We ran MACE-MPA-0 (machine-learned potential) on the Sc-Ti-Pd compound Sc<sub>2</sub>TiPd (space group P4/mmm, tetragonal) (at the lattice parameters of Sc<sub>2</sub>ZrPd) and found that its incompressibility is 57 GPa.
When ZrSiSe<sub>4</sub> (space group I4<sub>1</sub>/amd, tetragonal) is calculated with HSE06, the incompressibility is 72 GPa.
We ran LDA on Cs2HfF4Cl2 (space group C2/m) (remark: doubtful: it relaxed to a cell whose proportions differ from the given one's by over 8%) and found that its incompressibility is 21 GPa.
When TiV<sub>3</sub>Si<sub>2</sub>C<sub>6</sub> (space group P3m1, trigonal) is calculated with MACE-MPA-0 (machine-learned potential), the incompressibility is 164 GPa.
We ran PBEsol on Co<sub>2</sub>WGe<sub>2</sub> (cobalt tungsten germanide) (space group I4/mmm, tetragonal) and found that its incompressibility is 215 GPa.
When LuVN<sub>2</sub> (lutetium vanadium nitride) (space group P6<sub>3</sub>/mmc, hexagonal) (at the lattice parameters of LuNbN<sub>2</sub>) is calculated with r2SCAN, the incompressibility is 158 GPa.
When the In-Co-Ni-Sn compound In<sub>2</sub>CoNiSn<sub>2</sub> (space group R3m, rhombohedral) is calculated with MACE-MPA-0 (machine-learned potential), the incompressibility is 79 GPa.
We ran PET-OMAD-S (machine-learned potential) on Ba<sub>6</sub>As<sub>3</sub>P (space group Cm, monoclinic) and found that its incompressibility is 32 GPa.
When Pt<sub>2</sub>Ni<sub>2</sub>GeSi<sub>3</sub> (space group Pm, monoclinic) is calculated with MACE-MPA-0 (machine-learned potential), the incompressibility is 159 GPa.
When LaIr<sub>2</sub>GeSi (space group I4mm, tetragonal) is calculated with PBEsol, the incompressibility is 155 GPa.
We ran PET-OMat-S (machine-learned potential) on Fe<sub>2</sub>OsB<sub>3</sub> (iron osmium boride) (space group R32, rhombohedral) and found that its incompressibility is 297 GPa.
We ran PBEsol on Pb<sub>3</sub>GeO (space group Pm-3m, cubic) and found that its incompressibility is 63 GPa.